First-principles data

| Formula | Symmetry | System | Theory | Remark | Highest zone-center phonon [cm⁻¹] |
|---|---|---|---|---|---|
| orthorhombic VPd | Pmma | +1.5% [100] uniaxial strain, lateral dimensions fixed | optPBE-vdW | without LO-TO splitting | 220 |